Relaxed structures from a DFT study of the etch step (*O)3SiF + HCl(g) + H2O(g) → (*O)2SiClF + *OH + H2O(g) (HCl breaking the Si-O back bond, with H2O as the proton's relay) on α-cristobalite SiO2(101) with 4.9 single silanols per nm²

They can include metastable forms, forms that only their symmetry keeps from distorting, and reference structures, such as a clean host or a free molecule. Many lattices were held, and may come from another functional. Learned potentials proposed many of the starting structures, and made any amorphous part.

A slab (1 Cl, 1 F, 18 H, 64 O and 32 Si atoms), relaxed in r2SCAN+rVV10 with the first 40 atoms held:
116
Lattice="12.8567 0 0 -2.0524 12.6918 0 0 0 25" pbc="T T F"
H 7.08 2.814 6
H 3.353 5.987 6
H -0.375 9.16 6
H 8.755 12.333 6
H 1.73 0.184 6.474
H 10.859 3.357 6.474
H 7.132 6.53 6.474
H 3.405 9.703 6.474
O 5.86 1.102 7.332
O 2.133 4.275 7.332
O 11.262 7.448 7.332
O 7.535 10.621 7.332
Si 6.589 2.542 7.355
Si 2.862 5.715 7.355
Si -0.866 8.888 7.355
Si 8.264 12.061 7.355
Si 2.254 0.295 7.843
O 9.267 0.518 7.774
Si 11.383 3.467 7.843
O 5.539 3.691 7.774
Si 7.656 6.64 7.843
O 1.812 6.864 7.774
Si 3.929 9.813 7.843
O 10.941 10.037 7.774
O 0 2.816 7.898
O 9.129 5.989 7.898
O 5.402 9.162 7.898
O 1.675 12.335 7.898
Si 5.232 0.017 8.345
O 2.383 1.84 8.29
Si 1.505 3.19 8.345
O 11.512 5.013 8.29
Si 10.634 6.363 8.345
O 7.785 8.186 8.29
Si 6.907 9.536 8.345
O 4.058 11.358 8.29
O 7.806 2.577 8.414
O 4.078 5.75 8.414
O 0.351 8.923 8.414
O 9.481 12.096 8.414
Si 9.107 1.718 8.839
Si 10.777 11.235 8.85
O 10.407 2.678 8.868
Si 5.379 4.891 8.855
O 6.683 5.845 8.867
Si 1.655 8.067 8.851
O 2.954 9.027 8.866
O -0.776 12.193 8.866
O 5.292 0.653 9.826
O 1.501 3.855 9.823
O 10.609 6.971 9.839
O 6.911 10.221 9.801
O 8.932 1.088 10.314
O 5.196 4.301 10.348
O 10.573 10.637 10.337
O 1.498 7.496 10.354
Si 4.665 0.405 11.287
O 0.18 2.17 11.295
Si 0.936 3.604 11.311
O 5.706 8.486 11.321
Si 6.366 9.958 11.293
O 1.823 11.688 11.27
Si 10.082 6.827 11.357
O 9.313 5.414 11.543
O 3.646 1.605 11.625
O 9.079 8.031 11.717
O 5.278 11.095 11.688
Si 9.492 1.301 11.81
O -0.095 4.757 11.781
Si -1.692 10.819 11.834
Si 5.764 4.476 11.859
Si 2.092 7.696 11.852
O -0.226 10.156 11.943
O 10.965 0.662 12.011
O 7.24 3.825 11.996
O 3.572 7.087 11.996
O 9.651 2.869 12.15
O -1.509 12.397 12.167
Si 12.503 1.029 12.304
O 5.919 6.029 12.253
O 11.371 6.92 12.327
O 2.178 9.256 12.267
O 7.599 10.124 12.31
Si 1.281 10.594 12.329
O 5.839 0.429 12.403
O 2.153 3.633 12.37
Si 8.753 4.19 12.427
Si 5.103 7.421 12.393
O 8.46 0.57 12.812
Si 3.442 2.743 12.76
O 4.749 3.689 12.848
Si -0.239 6.014 12.798
O 1.103 6.898 12.847
Si 8.827 9.203 12.823
Si 5.123 12.289 12.761
O 10.166 10.122 12.889
O 1.388 11.309 13.789
O -0.237 1.591 13.85
O 5.194 8.013 13.89
O 8.931 4.412 14.029
H 0.663 1.672 14.205
O 3.038 2.042 14.175
O 8.33 8.637 14.239
F 4.943 11.694 14.206
O -0.554 5.463 14.306
H 6.071 8.203 14.253
H 3.506 1.235 14.415
H 11.544 2.595 14.543
H 9.096 5.284 14.495
H 10.19 3.598 14.636
H 1.497 10.746 14.56
H 11.692 4.215 14.714
H 11.628 6.035 14.816
H 8.912 8.026 14.758
O 11.117 3.383 14.991
Cl 10.019 6.623 15.646

A slab (1 F, 15 H, 63 O and 32 Si atoms), relaxed in r2SCAN+rVV10 with the first 40 atoms held:
111
Lattice="12.8567 0 0 -2.0524 12.6918 0 0 0 25" pbc="T T F"
H 7.08 2.814 6
H 3.353 5.987 6
H -0.375 9.16 6
H 8.755 12.333 6
H 1.73 0.184 6.474
H 10.859 3.357 6.474
H 7.132 6.53 6.474
H 3.405 9.703 6.474
O 5.86 1.102 7.332
O 2.133 4.275 7.332
O 11.262 7.448 7.332
O 7.535 10.621 7.332
Si 6.589 2.542 7.355
Si 2.862 5.715 7.355
Si -0.866 8.888 7.355
Si 8.264 12.061 7.355
Si 2.254 0.295 7.843
O 9.267 0.518 7.774
Si 11.383 3.467 7.843
O 5.539 3.691 7.774
Si 7.656 6.64 7.843
O 1.812 6.864 7.774
Si 3.929 9.813 7.843
O 10.941 10.037 7.774
O 0 2.816 7.898
O 9.129 5.989 7.898
O 5.402 9.162 7.898
O 1.675 12.335 7.898
Si 5.232 0.017 8.345
O 2.383 1.84 8.29
Si 1.505 3.19 8.345
O 11.512 5.013 8.29
Si 10.634 6.363 8.345
O 7.785 8.186 8.29
Si 6.907 9.536 8.345
O 4.058 11.358 8.29
O 7.806 2.577 8.414
O 4.078 5.75 8.414
O 0.351 8.923 8.414
O 9.481 12.096 8.414
Si 9.107 1.722 8.849
Si 1.65 8.065 8.849
Si 10.78 11.238 8.847
O 10.409 2.677 8.866
Si 5.375 4.892 8.852
O 6.681 5.845 8.867
O 2.955 9.02 8.867
O -0.772 12.191 8.867
O 5.278 0.644 9.831
O 1.518 3.835 9.825
O 10.677 6.997 9.826
O 6.927 10.152 9.843
O 8.925 1.149 10.348
O 5.157 4.312 10.343
O 1.442 7.492 10.343
O 10.568 10.653 10.338
O 9.223 5.334 11.249
O 1.792 11.655 11.243
Si 4.628 0.378 11.28
O 0.147 2.151 11.281
Si 0.9 3.584 11.293
Si 10.034 6.735 11.277
O 5.539 8.454 11.288
Si 6.309 9.875 11.306
O 3.608 1.573 11.631
O 9.013 7.944 11.613
O -0.129 4.771 11.665
O 5.293 11.075 11.689
Si -1.737 10.852 11.846
Si 9.457 1.352 11.864
Si 5.695 4.473 11.862
Si 1.974 7.664 11.861
O 7.17 3.835 11.997
O 3.437 7.005 12.017
O -0.274 10.194 12.004
O 10.919 0.708 12.061
O -1.599 12.408 12.235
O 9.569 2.91 12.271
Si 8.69 4.261 12.346
O 5.831 6.03 12.283
O 2.121 9.226 12.269
Si 1.256 10.585 12.336
O 5.798 0.378 12.402
Si 12.457 1.086 12.379
O 2.098 3.608 12.377
O 11.19 6.745 12.402
Si 4.959 7.391 12.376
O 7.478 9.878 12.427
O 8.412 0.572 12.822
Si 3.386 2.715 12.763
O 4.684 3.679 12.842
Si -0.329 5.915 12.805
O 0.937 6.916 12.841
Si 8.838 9.07 12.759
O 10.095 10.079 12.839
Si 5.1 12.271 12.753
O 8.893 4.858 13.843
O 1.404 11.28 13.807
O 12.577 1.694 13.874
O 5.005 8.022 13.867
H 8.605 5.761 14.024
H 0.606 1.884 14.212
O 3.027 2.013 14.185
H 5.854 8.279 14.24
O 8.628 8.311 14.192
F 4.915 11.649 14.193
H 3.374 1.127 14.339
O -0.478 5.3 14.29
H 1.967 10.825 14.441
H 11.605 4.755 14.463
H 9.257 8.502 14.891

A slab (1 Cl, 1 F, 18 H, 64 O and 32 Si atoms), relaxed in r2SCAN+rVV10 with the first 40 atoms held:
116
Lattice="12.8567 0 0 -2.0524 12.6918 0 0 0 25" pbc="T T F"
H 7.08 2.814 6
H 3.353 5.987 6
H -0.375 9.16 6
H 8.755 12.333 6
H 1.73 0.184 6.474
H 10.859 3.357 6.474
H 7.132 6.53 6.474
H 3.405 9.703 6.474
O 5.86 1.102 7.332
O 2.133 4.275 7.332
O 11.262 7.448 7.332
O 7.535 10.621 7.332
Si 6.589 2.542 7.355
Si 2.862 5.715 7.355
Si -0.866 8.888 7.355
Si 8.264 12.061 7.355
Si 2.254 0.295 7.843
O 9.267 0.518 7.774
Si 11.383 3.467 7.843
O 5.539 3.691 7.774
Si 7.656 6.64 7.843
O 1.812 6.864 7.774
Si 3.929 9.813 7.843
O 10.941 10.037 7.774
O 0 2.816 7.898
O 9.129 5.989 7.898
O 5.402 9.162 7.898
O 1.675 12.335 7.898
Si 5.232 0.017 8.345
O 2.383 1.84 8.29
Si 1.505 3.19 8.345
O 11.512 5.013 8.29
Si 10.634 6.363 8.345
O 7.785 8.186 8.29
Si 6.907 9.536 8.345
O 4.058 11.358 8.29
O 7.806 2.577 8.414
O 4.078 5.75 8.414
O 0.351 8.923 8.414
O 9.481 12.096 8.414
Si 9.109 1.727 8.849
Si 5.367 4.888 8.847
Si 1.654 8.067 8.849
Si 10.779 11.238 8.85
O 10.413 2.676 8.867
O 6.681 5.834 8.869
O 2.954 9.025 8.865
O -0.773 12.192 8.867
O 5.282 0.649 9.828
O 1.551 3.825 9.821
O 10.663 6.957 9.85
O 6.926 10.166 9.835
O 5.071 4.278 10.31
O 1.475 7.497 10.345
O 10.559 10.664 10.343
O 8.948 1.194 10.372
O 1.807 11.643 11.227
Si 4.641 0.365 11.276
O 0.187 2.14 11.293
Si 0.939 3.581 11.286
O 9.301 5.268 11.335
Si 10.068 6.697 11.329
O 5.609 8.417 11.274
Si 6.338 9.857 11.307
O 3.605 1.544 11.64
O -0.083 4.774 11.621
O 9.046 7.89 11.695
O 5.285 11.025 11.702
O 7.153 3.748 11.778
Si 5.681 4.417 11.8
Si 9.439 1.342 11.901
Si 2.021 7.672 11.861
Si -1.738 10.819 11.854
O 3.489 7.033 12.024
O -0.262 10.183 11.97
O 10.929 0.773 12.136
O 5.852 5.965 12.207
O 2.136 9.232 12.282
Si 1.262 10.583 12.323
O -1.613 12.383 12.268
O 5.816 0.361 12.391
Si 12.491 1.078 12.38
O 9.5 2.883 12.444
O 2.128 3.607 12.376
Si 8.574 4.245 12.356
O 11.242 6.718 12.442
Si 5.035 7.351 12.365
O 7.529 9.906 12.396
O 8.424 0.504 12.829
Si 3.401 2.694 12.764
O 4.72 3.624 12.836
Si -0.264 5.884 12.794
O 0.985 6.91 12.826
Si 8.834 9.047 12.813
O 10.122 10.032 12.848
Si 5.091 12.22 12.764
O 8.329 4.824 13.822
O 1.397 11.319 13.774
O -0.188 1.722 13.886
O 5.163 7.949 13.86
H 10.042 2.928 14.141
H 0.726 1.9 14.169
O 2.985 1.998 14.178
O -0.371 5.095 14.189
F 4.891 11.626 14.208
H 6.039 8.006 14.261
O 8.49 8.43 14.269
H 3.371 1.136 14.373
H 8.966 5.193 14.478
H 1.729 10.791 14.506
H 11.486 2.642 14.706
H 9.098 7.829 14.718
H 11.888 5.449 14.885
O 10.56 2.904 14.985
H 10.498 3.876 15.429
Cl 10.201 5.548 16.026
